Calculated properties

Crystal & Case & Method & Remark & Ground-state intrinsic atomic orbital charge q$_{IAO}$ of C [e] \\
\hline
amorphous Al2O3 on amorphous InGaZnO4 & added C atom (bonded to 3 O at 1.23 to 1.31 Å; 2.1 Å into the amorphous InGaZnO4 from the interface) at C on O's site with added H (charge +7; 2.8 Å into the amorphous InGaZnO4 from the interface) in a stack & HSE06 & one small model of the interface; includes a wider rearrangement of the stack; an unsure alignment; atoms move off their sites & 0.71 \\